Computed values

cubic GaFe in Pm-3m, No. 221, (110) facet, 6.1 Å slab by DFT-LDA → net spin moment 0.95 Bohr magnetons per atom